First-principles data

Si0.5Ge0.5(100)-(2×1), with one H on each dimer atom versus amorphous HfO2 with 6.7 OH per nm², initial uptake of tetrakis(dimethylamido)hafnium after the inhibitor butanethiol (100 Pa; a full layer wherever it stays), precursor at 10 Pa by transition-state theory on r2SCAN+rVV10 (no better than guessing on published processes) (remark: this method missed its lab check on sticking probabilities; first steps on ideal surfaces, not a film's selectivity; one patch of a glass that a learned potential made; the limits are for a further step that takes 1 s or no time; this approach missed its lab check on selectivity; uptake on H-terminated SiGe may be too low; uptake on HfO2 may be too low) => lower bound on the uptake rate ratio of hydrogen-terminated SiGe to HfO$_2$ at 150 °C (in orders of magnitude) -2.8, lower bound on the uptake rate ratio of hydrogen-terminated SiGe to HfO$_2$ at 250 °C (in orders of magnitude) -3.5, upper bound on the difference in log10 uptake rate at 150 °C (H-terminated SiGe minus HfO$_2$) 1.5, upper bound on the difference in log10 uptake rate at 250 °C (H-terminated SiGe minus HfO$_2$) 2.2